First-principles data

Compound; Symmetry; System; Method; Remark; CBM depth below vacuum [eV]; measured
GaAlSb2; Pmn21; (100) surface, 17.3 Å film; MS1; -; 3.9; -
In2Po5; C2/m; two-dimensional crystal, thickness 1 layer; HSE06+D3; -; 3.5; -
(11-20)-oriented HgAs2 surface; P-3m1; 7.4 Å thick; vdW-DF3-opt2; -; 4.1; -
SnGeBi4Te8; -; two-dimensional crystal; optB88-vdW; -; 4.4; -
RbAgH2Br4; I222; (100) surface, 9.2 Å film; r²SCAN; -; 3.1; -
(100)-oriented SrTiO3 surface; P2_1/m; 16.1 Å thick; GGA-PBEsol; -; 2.2; SrTiO3 (Pm-3m): electron affinity 3.9 eV
(100)-oriented Cd6SSe4Te surface; C2; 19.4 Å thick; r²SCAN; -; 4.5; -
(100)-oriented MgAg2GeS4 surface; I-4; 8.5 Å thick; vdW-DF3-opt2; -; 4.8; -
(100)-oriented HfGeO4 surface; P4/nbm; 7.6 Å thick; r2SCAN+D3(BJ)-ATM; -; 3.7; -
InGa3Al2As6; C2; (100) surface, 18.2 Å film; DFT-LDA; -; 4.4; -
HfZrSnS6; -; Ti_Sn in a sheet, substitution level 1/4; HSE; -; 5.6; -
(10-10)-oriented Pb2Sn2SeTe3 surface; R-3m; 3.8 Å thick; HSE12; -; 4.3; -
HfZrS2Se2; -; two-dimensional crystal; HISS+SOC; doubtful; 4.9; -
Ba2MgAl2As4; C2/m; (010) surface, 8.1 Å film; HSE12; -; 2.9; -
(101)-oriented Cs2SeF4Cl2 surface; I4/m; 5.8 Å thick; DFT-LDA; -; 3.2; -
ZrSn2S2Se4; -; sheet; r²SCAN; doubtful; 5.6; -
Na3H2I; -; (100) film, about 9 Å thick (on the ordered crystal's own axes), with Ag for the outermost Na; MS1; -; 3.2; -
(001)-oriented SrReF6 surface; Fm-3m; 13.0 Å thick; DFT-LDA; -; 4.1; -
(11-20)-oriented CuGeAsS surface; R3m; 3.8 Å thick; DFT-LDA; -; 4.3; -
Sc2BiSbO8; Cmmm; (010) surface, 3.5 Å film; r²SCAN; -; 5.3; -
(001)-oriented LuMoO4Cl surface; P-1; 13.0 Å thick; r²SCAN; -; 5.5; -
(11-20)-oriented MgHgTe2 surface; P3m1; 9.2 Å thick; SCAN; -; 4.0; -
(010)-oriented SrLaAuSTe2 surface; Cmcm; 21.6 Å thick; r²SCAN; -; 2.8; -
ZrTeS4; C2/m; sheet, 3 layers; r2SCAN+D3(BJ); -; 4.8; -